Computed values

Within r2SCAN, an O atom (bonded to 2 In and 3 Zn; 3.31 Å from the defect) at an O vacancy (charge 0; the missing O was bonded to 1 In and 3 Zn; nearest metals Zn at 1.7 Å, Zn at 1.8 Å, Zn at 2.1 Å, In at 2.2 Å and Zn at 2.9 Å) in amorphous In-Zn mixed oxide with a molar In-to-Zn ratio of 1:5 (remark: such values missed their lab check; a learned potential made the glass; it may ionize in a larger cell; the sign means little, as η is near 1) is found to have a C_Q(¹⁷O) of -2.75 MHz and an electric-field-gradient (EFG) asymmetry η of 0.90. An O atom (bonded to 2 In, 1 Ga and 1 Zn; to 2 In, 2 Ga and 1 Zn without the defect; 2.35 Å from the defect) at an O vacancy (charge 0; the missing O was bonded to 2 In and 1 Ga; nearest metals Ga at 1.4 Å, In at 1.8 Å, In at 2.3 Å, Zn at 2.7 Å and Zn at 3.4 Å) in amorphous phase of In-Ga-Zn-O with 4:2:3 cation stoichiometry was studied in r2SCAN (remark: such values missed their lab check; a learned potential made the glass), where its C_Q(¹⁷O) equals 2.32 MHz and its electric-field-gradient (EFG) asymmetry η equals 0.23.